SevenNet-0 (machine-learned potential) run on CsK2Li3Se3O12 (Imm2) finished: formation energy from the elements = -1.42 eV per atom